First-principles data

According to GGA-PBE, a (100) slab of orthorhombic Ga1 In2 Te3 [Immm] (t$_{film}$ = 8.7 Å) has an average nearest-neighbor distance of 2.924 angstrom, a film thickness measured between the outermost atomic centers of 7.254 angstrom and a minimum interatomic distance of 2.848 angstrom.
According to GGA-PBEsol, a (001) slab of orthorhombic Si6 V1 W2 [Immm] (t$_{film}$ = 4.8 Å) has an average nearest-neighbor distance of 2.526 angstrom, a film thickness measured between the outermost atomic centers of 3.007 angstrom and a minimum interatomic distance of 2.513 angstrom.
According to GGA-PBEsol, the (010) surface of HfTi2NbN4 [C2/m] (6.1 Å film) has an average nearest-neighbor distance of 2.017 angstrom, a film thickness measured between the outermost atomic centers of 4.518 angstrom and a minimum interatomic distance of 1.951 angstrom.
According to GGA-PBE, a (11$\bar{2}$0) slab of trigonal C1 Si3 [P3m1] (t$_{film}$ = 6.8 Å) has an average nearest-neighbor distance of 1.983 angstrom, a film thickness measured between the outermost atomic centers of 6.528 angstrom and a minimum interatomic distance of 1.828 angstrom.
According to GGA-PBE, a (010) slab of monoclinic Ge2 Ni1 Pd1 [P2$_1$/m] (t$_{film}$ = 3.6 Å) has an average nearest-neighbor distance of 2.379 angstrom, a film thickness measured between the outermost atomic centers of 2.968 angstrom and a minimum interatomic distance of 2.326 angstrom.
According to GGA-PBEsol, a (11$\bar{2}$0) slab of rhombohedral In1 O4 Sc1 Zn1 [R3m] (t$_{film}$ = 8.5 Å) has an average nearest-neighbor distance of 1.985 angstrom, a film thickness measured between the outermost atomic centers of 6.964 angstrom and a minimum interatomic distance of 1.877 angstrom.
At the GGA-PBE level, a (100) slab of tetragonal Pb4 S5 Sn1 [I4/mmm] (t$_{film}$ = 4.2 Å) shows an average nearest-neighbor distance of 2.714 angstrom, a film thickness measured between the outermost atomic centers of 2.160 angstrom and a minimum interatomic distance of 2.672 angstrom.
According to GGA-PBEsol, a (11$\bar{2}$0) slab of rhombohedral As1 Ge1 P1 Zn1 [R3m] (t$_{film}$ = 7.8 Å) has an average nearest-neighbor distance of 2.312 angstrom, a film thickness measured between the outermost atomic centers of 6.549 angstrom and a minimum interatomic distance of 2.214 angstrom.
At the GGA-PBEsol level, the (100) surface of RhCo [C2/m] (12.5 Å film) shows an average nearest-neighbor distance of 2.493 angstrom, a film thickness measured between the outermost atomic centers of 10.45 angstrom and a minimum interatomic distance of 2.426 angstrom.
At the GGA-PBEsol level, a (010) slab of orthorhombic lead chromate [Cmmm] (t$_{film}$ = 13.4 Å) shows an average nearest-neighbor distance of 1.948 angstrom, a film thickness measured between the outermost atomic centers of 12.46 angstrom and a minimum interatomic distance of 1.828 angstrom.
At the GGA-PBEsol level, a (10$\bar{1}$0)-cut slab of Ca1 Ga2 (t ≈ 8 Å, outermost Ga atoms replaced with Sn) shows an average nearest-neighbor distance of 2.848 angstrom, a distance between the outermost atomic planes of 6.968 angstrom and a nearest-neighbor distance between a substituted site and the rest of the film of 2.839 angstrom.
According to GGA-PBEsol, a (010) slab of orthorhombic Pb1 Sr1 [Cmcm] (t$_{film}$ = 12.2 Å) has an average nearest-neighbor distance of 3.280 angstrom, a film thickness measured between the outermost atomic centers of 9.158 angstrom and a minimum interatomic distance of 3.114 angstrom.
According to GGA-PBE, a (110) slab of gallium antimonide (t$_{film}$ = 6.6 Å) has an average nearest-neighbor distance of 2.684 angstrom, a film thickness measured between the outermost atomic centers of 4.902 angstrom and a minimum interatomic distance of 2.671 angstrom.
According to GGA-PBEsol, a (001)-cut slab of magnesium sulfide (t ≈ 10 Å, outermost Mg atoms replaced with Sn) has an average nearest-neighbor distance of 2.579 angstrom, a distance between the outermost atomic planes of 8.967 angstrom and a nearest-neighbor distance between a substituted site and the rest of the film of 2.700 angstrom.
At the PBE+D3(BJ) level, a nanosheet of monoclinic Mo2 S6 W1 [Cm] (1 monolayer) shows an average nearest-neighbor distance of 2.403 angstrom, a distance between the outermost atomic planes of 3.142 angstrom, a length of lattice vector a of 3.155 angstrom and a b-axis lattice constant of 16.39 angstrom.
According to GGA-PBEsol, a (100) slab of orthorhombic Cu1 Li1 S2 [Pnnm] (t$_{film}$ = 8.8 Å) has an average nearest-neighbor distance of 2.286 angstrom, a film thickness measured between the outermost atomic centers of 8.042 angstrom and a minimum interatomic distance of 2.209 angstrom.
At the GGA-PBE level, a (010) slab of orthorhombic Ba2 Sn1 [Pnma] (t$_{film}$ = 8.5 Å) shows an average nearest-neighbor distance of 3.421 angstrom, a film thickness measured between the outermost atomic centers of 6.874 angstrom and a minimum interatomic distance of 3.362 angstrom.
At the GGA-PBE level, a (110) slab of cubic lithium arsenide [Fm$\bar{3}$m] (t$_{film}$ = 19.5 Å) shows an average nearest-neighbor distance of 2.604 angstrom, a film thickness measured between the outermost atomic centers of 17.72 angstrom and a minimum interatomic distance of 2.506 angstrom.
At the GGA-PBE level, a (11$\bar{2}$0) slab of rhombohedral In2 P1 Sb1 [R3m] (t$_{film}$ = 4.4 Å) shows an average nearest-neighbor distance of 2.598 angstrom, a film thickness measured between the outermost atomic centers of 3.199 angstrom and a minimum interatomic distance of 2.518 angstrom.
At the GGA-PBE level, a (010) slab of MnP-type platinum silicide (t$_{film}$ = 3.6 Å) shows an average nearest-neighbor distance of 2.441 angstrom, a film thickness measured between the outermost atomic centers of 2.615 angstrom and a minimum interatomic distance of 2.441 angstrom.
At the rVV10 level, a nanosheet of tetragonal O4 Pb3 Sn1 [I4mm] (1 monolayer) shows an average nearest-neighbor distance of 2.293 angstrom, a distance between the outermost atomic planes of 2.498 angstrom and a length of lattice vector a of 5.635 angstrom.
According to GGA-PBEsol, a (010)-cut slab of Co1 Ni1 Si2 (around 12 Å in thickness, indices relative to the ordered structure's axes, outermost Co exchanged for Ru) has an average nearest-neighbor distance of 2.260 angstrom, a distance between the outermost atomic planes of 10.87 angstrom and a nearest-neighbor distance between a substituted site and the rest of the film of 2.251 angstrom.
At the GGA-PBE level, the (11-20) surface of GaAlO3 [R3c] (9.9 Å film) shows an average nearest-neighbor distance of 1.871 angstrom, a film thickness measured between the outermost atomic centers of 9.453 angstrom and a minimum interatomic distance of 1.769 angstrom.
At the GGA-PBEsol level, a (100)-cut slab of Co2 Ru1 (~9 Å slab cut parallel to {10-12} of the hexagonal parent structure, with Ir occupying the outermost Co sites) shows an average nearest-neighbor distance of 2.456 angstrom, a distance between the outermost atomic planes of 7.891 angstrom and a nearest-neighbor distance between a substituted site and the rest of the film of 2.471 angstrom.
At the GGA-PBEsol level, the (11-20) surface of PbMgSSe [R3m] (6.0 Å film) shows an average nearest-neighbor distance of 2.580 angstrom, a film thickness measured between the outermost atomic centers of 4.294 angstrom and a minimum interatomic distance of 2.428 angstrom.
At the GGA-PBEsol level, a (110) slab of cubic Al1 Cu1 Ga1 [F$\bar{4}$3m] (t$_{film}$ = 10.1 Å) shows an average nearest-neighbor distance of 2.480 angstrom, a film thickness measured between the outermost atomic centers of 8.202 angstrom and a minimum interatomic distance of 2.468 angstrom.
According to GGA-PBE, the (001) surface of MoCr2Si6 [C222] (19.3 Å film) (remark: doubtful) has an average nearest-neighbor distance of 2.461 angstrom, a film thickness measured between the outermost atomic centers of 17.37 angstrom and a minimum interatomic distance of 2.364 angstrom.
At the GGA-PBE level, the (100) surface of MgMnGe [P4/nmm] (3.9 Å film) shows an average nearest-neighbor distance of 2.541 angstrom, a film thickness measured between the outermost atomic centers of 2.284 angstrom and a minimum interatomic distance of 2.447 angstrom.
According to PBE+D3(BJ), a nanosheet of trigonal zirconium ditelluride [P$\bar{3}$m1] (1 monolayer) has an average nearest-neighbor distance of 2.892 angstrom, a distance between the outermost atomic planes of 3.650 angstrom and a length of lattice vector a of 3.886 angstrom.
According to GGA-PBEsol, a (11$\bar{2}$0) slab of trigonal Mo1 N2 W1 [P3m1] (t$_{film}$ = 7.3 Å) has an average nearest-neighbor distance of 1.978 angstrom, a film thickness measured between the outermost atomic centers of 6.171 angstrom and a minimum interatomic distance of 1.927 angstrom.
At the GGA-PBE level, a (11$\bar{2}$0)-cut slab of Al3 Ni1 Pt1 (t ≈ 8 Å, outermost Al atoms replaced with Co) shows an average nearest-neighbor distance of 2.399 angstrom, a distance between the outermost atomic planes of 6.012 angstrom and a nearest-neighbor distance between a substituted site and the rest of the film of 2.353 angstrom.
At the GGA-PBE level, the (110) surface of Ni2CuZn [Fm-3m] (4.0 Å film) shows an average nearest-neighbor distance of 2.449 angstrom, a film thickness measured between the outermost atomic centers of 2.544 angstrom and a minimum interatomic distance of 2.443 angstrom.